First-principles data

| Formula | Case | Method | Remark | Result |
|---|---|---|---|---|
| monoclinic ZrO$_2$($\bar{1}$11), hydroxylated (4.5 bridging OH per nm²) | reaction O-H* + MoO2Cl2 → O-MoO2Cl* + HCl at a full inhibitor layer of butanal (bound by butanal + H* → C4H9O*; 3.0 per nm²), less one molecule per cell,, simulation cell cross-section 1.33 nm² | optB88-vdW//r²SCAN+rVV10 | not checked against measurements; from a constrained structure, not a true saddle; the products lie above the transition state | transition-state energy (relative to the separated reactants) -1.29 eV; shift of the transition-state energy by the inhibitor (inhibited less uninhibited surface, each at its best site) 0.57 eV |
| amorphous Al$_2$O$_3$ slab terminated by 7.2 F per nm² | reaction F* + MoOCl4 → Cl* + MoOFCl3, simulation cell cross-section 1.11 nm² | optB88-vdW//r²SCAN+rVV10 | r2SCAN+rVV10 missed its lab check on barriers; a lower path may exist; one patch of a glass that a learned potential made; the slab has a lower form | transition-state energy (relative to the separated reactants) -0.29 eV |
| bare Ru(0001) | reaction RuCp2 → C10H9Ru* + H* (by C-H scission; RuCp2 = bis(cyclopentadienyl)ruthenium) at a full inhibitor layer of acetylacetone (enol) (bound by Hacac → C5H7O2* + ½ H2; 2.5 per nm²), 1.57 nm² cell | optB88-vdW//r²SCAN+rVV10 | not checked against measurements; the inhibitors move aside, over an unknown barrier | transition-state energy (relative to the separated reactants) 0.57 eV; activation barrier (from the adsorbed state) 1.51 eV; shift of the transition-state energy by the inhibitor (inhibited less uninhibited surface, each at its best site) 2.13 eV; reaction energy (from the separated reactants to the adsorbed products) 0.26 eV |
| amorphous MoO$_3$ with an OH density of 4.1 nm⁻², as a model of native Mo oxide | reaction O-H* + MoO2Cl2 → O-MoO2Cl* + HCl at a full inhibitor layer of 3-hexyne (bound by hexyne + H* → C6H11*; 2.7 per nm²), simulation cell cross-section 1.46 nm² | HSE06-D3(BJ)//r²SCAN+rVV10 | not checked against measurements; from a constrained structure, not a true saddle; one patch of a glass that a learned potential made; the products lie above the transition state | transition-state energy (relative to the separated reactants) 0.35 eV; shift of the transition-state energy by the inhibitor (inhibited less uninhibited surface, each at its best site) 0.09 eV |
| amorphous hydrogenated silicon carbonitride (a-SiCN:H) containing 39 at.% hydrogen (Si$_{36}$N$_{22}$C$_{28}$H$_{54}$ model) | reaction Si-N + HBr → Si-Br + H-N of one molecule with one Si-N bond, lowest identified by screening such bonds | r²SCAN on r²SCAN+rVV10 geometries | barely checked against measurements; the glass is a bond-switching model; probably about 0.2 eV too low, to judge by coupled cluster on molecules | transition-state energy (relative to the free gas and the empty glass) 0.16 eV |
| amorphous SiO2 with 4.1 OH per nm² | reaction O-H* + Hf(MeCp)2Me2 → O-Hf(MeCp)2Me* + CH4 (Hf(MeCp)2Me2 = dimethylbis(methylcyclopentadienyl)hafnium) at a full inhibitor layer of bis(dimethylamino)dimethylsilane (bound by SiMe2(NMe2)2 + H* → SiC4H12N* + C2H7N; 2.1 per nm²), less one molecule per cell,, 1.45 nm² cell | r²SCAN+rVV10 | not checked against measurements; one patch of a glass that a learned potential made; the reference layer relaxed to a lower form; the slab has a lower form | transition-state energy (relative to the separated reactants) -0.03 eV; activation barrier (from the adsorbed state) 0.85 eV; shift of the transition-state energy by the inhibitor (inhibited less uninhibited surface, each at its best site) 0.49 eV; reaction energy (from the separated reactants to the adsorbed products) -2.02 eV; reaction energy (from the separated reactants to the separated products) -2.08 eV |
| bare Mo(110) slab | reaction Mo(MeCp)(CO)2(NO) → O* + C8H7MoNO2* (Mo(MeCp)(CO)2(NO) = dicarbonyl(methylcyclopentadienyl)(nitrosyl)molybdenum), simulation cell cross-section 1.12 nm² | RPBE//r²SCAN+rVV10 | r2SCAN+rVV10 missed its lab check on barriers | transition-state energy (relative to the separated reactants) -3.42 eV |
| a-HfO$_2$ (6.7 OH/nm²) | reaction Hf(NMe2)4 → HfC8H24N4(H)* (in which the surface's O-H bond parts, with what it took from the surface in brackets; Hf(NMe2)4 = tetrakis(dimethylamido)hafnium) at a full inhibitor layer of 1,3-dimethylimidazol-2-ylidene (bound by IMe + H* → C5H9N2*; 0.8 per nm²), simulation cell cross-section 1.19 nm² | HSE06-D3(BJ)//r²SCAN+rVV10 | not checked against measurements; one patch of a glass that a learned potential made | transition-state energy (relative to the separated reactants) -1.42 eV; shift of the transition-state energy by the inhibitor (inhibited less uninhibited surface, each at its best site) 1.05 eV |